crystal  symmetry  system  theory  volume [Å³ per atom]
InGa2N3  Cm  Cm order with 50% unlike pairs  PET-OMAD-S (machine-learned potential)  13